Simulation summary

Formula; Space group; System; Functional; Remark; Phonon mean free path ℓ at which the normalised accumulated κ is 50% [nm]
GaInZnO4; R3m; Mg_i defect, ordered model, charge +2, no free-carrier scattering, 1e20 defects/cm³, 300 K, relaxation-time approximation; r²SCAN + T-matrix and Boltzmann transport; "this method missed its lab check on dopants that give free carriers; the defect's scattering is probably a little low; the real, disordered material conducts heat much less well"; 260